Computed values

Calculations on K3F2Br (Immm) with r2SCAN+rVV10 yield a ΔH_f of -2.66 eV per atom. With SevenNet-l3i5 (machine-learned potential), we obtain for NiCuGa (No. 38) a ΔH_f of -0.18 eV per atom.